Formula  Space group  System  Theory  Remark  Result
AlNbO4  P2/c  (001) surface, 12.2 Å film  LDA  -  calculated Eg (direct) 2.792 eV
Pd2Pt3Te  C2/m, #12  -  r2SCAN  -  elastic Debye temperature θD 189.0 K
TaMoN  P4/nmm, #129  -  rMS-RPBEl  -  near-Fermi-level density of states (DOS, window half-width ≈ 0.4 eV) 0.268 states/eV per atom
Zr2N2O  C2/m, #12  -  HSE06  -  calculated Eg (direct) 3.163 eV
HfNb2VC4(100) slab  I4/mmm, #139  11.1 Å film  rev-vdW-DF2  -  WF 4.06 eV
SrAgCrTe3  P2_1/m, #11  -  PBEsol+SOC  -  largest local magnetic moment (spin contribution) 3.160 Bohr magnetons; maximum on-site orbital magnetic moment (absolute value) 0.024 Bohr magnetons
Hf2ZrSnSe8  P2/m, #10  Cl on the Se site (site 2 of 4), 1 in 16  optB88-vdW  -  near-Fermi-level density of states (DOS, window half-width ≈ 0.4 eV) 0.148 states/eV per atom
Mg2ZnO3  P4_2/mmc, #131  Li on the Zn site, 1 in 4  LDA  -  total magnetic moment per cell 0.999 Bohr magnetons; largest local magnetic moment (spin contribution) 0.133 Bohr magnetons
Mg3Y3Au2Ag  P-62m, #189  -  rMS-RPBEl  -  near-Fermi-level density of states (DOS, window half-width ≈ 0.4 eV) 0.771 states/eV per atom
YIn15P16  Im-3m, #229  -  MS0  -  near-Fermi-level density of states (DOS, window half-width ≈ 0.4 eV) 0.442 states/eV per atom
Hf3Ti2S2Se8  C2/m, #12  -  r2SCAN+D3(BJ)-ATM  doubtful: it includes the strain energy of another functional's geometry  E_f -1.51 eV/atom
Ta2Pd9Ni  P4/mmm, #123  -  PBEsol  -  near-Fermi-level density of states (DOS, window half-width ≈ 0.4 eV) 0.677 states/eV per atom; spin polarisation of the electronic states near the Fermi level -27.60 %; largest local magnetic moment (spin contribution) 0.481 Bohr magnetons
bcc Ta  -  substitutional Y dopant, 1 in 32  HSE06  -  substitution energy 2.21 eV
SrMgGe3  Cmcm, #63  -  PBEsol  -  average volume per atom 22.9 Å^3/atom
PtNi3Si4  P2_1/m, #11  -  r2SCAN  -  calculated band gap Eg 0.00 eV
SrBi2O6  P-31m  Mg substituting for Bi, 1 in 6  PBEsol+SOC  -  total magnetic moment per cell 3 Bohr magnetons; largest local magnetic moment (spin contribution) 0.391 Bohr magnetons; maximum on-site orbital magnetic moment (absolute value) 0.001 Bohr magnetons
InGa3As3Sb  Pm  neutral Sb-on-As antisite (next to 3 Ga and 1 In), 32-atom cell, from the pure elements  rVV10  doubtful: it includes the strain energy of another functional's geometry  defect formation energy 0.52 eV
SrLaAgSe3  P2_1/m, #11  -  PBEsol  without LO-TO splitting  top zone-centre optical mode 180 cm-1
CsCeS2  R-3m, #166  -  vdW-DF-cx+SOC  -  net magnetic moment μ 0.24 Bohr magnetons per atom
Ni23AsSi8  P4/mmm, #123  -  PBEsol+DMFT  -  highest long-lived on-site d-electron moment in the paramagnetic (PM) phase 0.078 Bohr magnetons; largest instantaneous d-shell moment m_inst 1.009 Bohr magnetons
Mg2Zn5O7  Imm2  neutral Zn vacancy (site 3 of 3), 28-atom cell  HSE06  -  calculated largest Eg near the Fermi energy 1.722 eV; calculated ε(lowest unoccupied) − ε(highest occupied) 0.000 eV; total magnetic moment per cell 2 Bohr magnetons; largest local magnetic moment (spin contribution) 0.381 Bohr magnetons
Au3Ag2In3  C2/m, #12  Pb on the In site (next to 4 Ag and 6 Au), 1 in 9  r2SCAN  -  substitution energy 0.50 eV
Nb2FePd(110) slab  P4/mmm, #123  4.0 Å film  r2SCAN  -  near-Fermi-level density of states (DOS, window half-width ≈ 0.2 eV) 0.930 states/eV per atom
ScTlGeCl6  P312, #149  -  PBEsol  -  average volume per atom 29.2 Å^3/atom